According to r2SCAN+D3(BJ), TiZr₂TaSe₈ (titanium zirconium tantalum selenide) [No. 10] has a mean distance from Zr to its 6 nearest neighbours of 2.663 Å.
According to rev-vdW-DF2, ZrSnSe₃Te [No. 9] has a mean distance from Zr to its 6 nearest neighbours of 2.750 Å and a mean distance from Sn to its 6 nearest neighbours of 2.840 Å.
According to r2SCAN+D3(BJ), HfZr3S8 [Cm] has a mean distance from Zr to its 6 nearest neighbours of 2.561 Å and a mean distance from Hf to its 6 nearest neighbours of 2.539 Å.
At the r2SCAN meta-GGA level, Sn4HfZr3S12 [Pm] shows a mean distance from Zr to its 6 nearest neighbours of 2.575 Å and a mean distance from Hf to its 6 nearest neighbours of 2.550 Å.
At the r2SCAN meta-GGA level, Zr₂TiNi₄Si₄ (zirconium titanium nickel silicide) [No. 44] shows a mean distance from Zr to its 6 nearest neighbours of 2.743 Å.
According to r2SCAN meta-GGA, ZrTi5O8 [Cmmm] has a mean distance from Zr to its 6 nearest neighbours of 2.161 Å.
At the r2SCAN meta-GGA level, Y4HfZrC6 [C2/m] shows a mean distance from Zr to its 6 nearest neighbours of 2.373 Å and a mean distance from Hf to its 6 nearest neighbours of 2.352 Å.
According to r2SCAN meta-GGA, Pb₂HfZr₅O₁₄ (lead hafnium zirconium oxide) [No. 6] has a mean distance from Zr to its 6 nearest neighbours of 2.115 Å and a mean distance from Hf to its 6 nearest neighbours of 2.100 Å.